DFT results

With DFT (PBEsol), we obtain for MgZn4Se5 (I-4) a Debye temperature Θ_D from the average sound velocity of 263.4 K. With DFT (PBEsol), we obtain for V7W2Mo2 (C2/m) a Debye temperature Θ_D from the average sound velocity of 334.7 K. With SevenNet-0 (machine-learned potential), we obtain for Pd3Pt3NiSn (Amm2) a Debye temperature Θ_D from the average sound velocity of 235.7 K. With PET-OMat-S (machine-learned potential), we obtain for Al12CoNi2 (C2/m) a Debye temperature Θ_D from the average sound velocity of 474.5 K. Calculations on SrCaRhAgN (Pmmm) with BEEF-vdW yield a Debye temperature Θ_D from the average sound velocity of 295.4 K. Calculations on Ag12InSn2 (I4/m) with PET-OMat-S (machine-learned potential) yield a Debye temperature Θ_D from the average sound velocity of 163.7 K. With DFT (PBEsol), we obtain for Tl4SSe (P-1) a Debye temperature Θ_D from the average sound velocity of 113.3 K. Calculations on Pb4CdS5 (I4/m) with DFT (PBEsol) yield a Debye temperature Θ_D from the average sound velocity of 221.7 K.